Simulation summary

When TiTa2C2 in C2/c is calculated with r²SCAN, the shear modulus is 105 GPa and the Young's modulus is 275 GPa. When Li5InCl8 in No. 65 is calculated with r²SCAN, the density is 2.58 g/cm³, the energy above competing phases is 0 meV/atom and the cohesive energy is 3.35 eV/atom. When VFeCo4Ga2 in R-3m is calculated with r²SCAN+DMFT at 600 K with a fixed double counting, paramagnetic, the paramagnet's gap by DMFT is 0.0 eV, the largest instantaneous local moment along one axis by DMFT is 2.79 μB and the paramagnet's largest lasting local moment along one axis by DMFT is 2.59 μB. When a (100)-oriented surface of Ca2Cu2Si in No. 15 is calculated with r²SCAN, the surface energy is 0.89 J/m².